First-principles data

* pristine (100) surface of TiN, reaction Ru(EtCp)(NC4H4) → C11H12NRu* + H* (by C-H scission, on the surface's metal atoms; Ru(EtCp)(NC4H4) = (ethylcyclopentadienyl)(pyrrolyl)ruthenium) at a full inhibitor layer of aniline (bound by aniline → C6H6N* + ½ H2; 4.5 per nm²), surface cell area 1.78 nm², p = 10 Pa: transition-state theory on optB88-vdW//r²SCAN+rVV10 (remark: not checked against measurements; from a constrained structure, not a true saddle; its electronic state is in doubt; the final products' energy is unknown; the inhibitors move aside, over an unknown barrier; with estimated vibrations) log10 of the net rate per site in s⁻¹, ignoring competing reactions (150 °C) -48.1, log10 of the net rate per site in s⁻¹, ignoring competing reactions (250 °C) -39.1, log10 of the net rate per site in s⁻¹, ignoring competing reactions (350 °C) -33.0